First-principles data

Within r2SCAN, PdGeSb in P21/c is found to have a mean Bader charge (Pd) of -0.50 e, a mean Bader charge (Ge) of 0.27 e and a mean Bader charge (Sb) of 0.24 e.
Within r2SCAN, Zr4RuCu3 in P4/mmm, No. 123 is found to have a states at the Fermi level per eV per atom of its element (Zr 4d) of 1.35, a states at the Fermi level per eV per atom of its element (Ru 4d) of 0.33 and a states at the Fermi level per eV per atom of its element (Cu 3d) of 0.24.
Sr2Ag7Al3 in P2/m was studied in r2SCAN (remark: metallic, and in good metals electrons carry most of the heat), where its bulk over shear modulus equals 2.20, its longitudinal sound speed equals 4.13 km/s, its transverse sound speed equals 2.20 km/s, its mean sound speed equals 2.46 km/s, its Debye temperature equals 266 K and its minimum lattice thermal conductivity equals 0.63 W/(m K).
Sr3Bi2O in Pbam, No. 55 was studied in r²SCAN+rVV10, where its electrons per atom (filled shells, Bi 6s) equals 1.8, its band centre from the Fermi level (filled shells, Bi 6s) equals -10.75 eV, its electrons per atom (filled shells, Bi 6p) equals 4.4, its band centre from the Fermi level (filled shells, Bi 6p) equals -2.13 eV, its electrons per atom (filled shells, O 2p) equals 5.4 and its band centre from the Fermi level (filled shells, O 2p) equals -3.02 eV.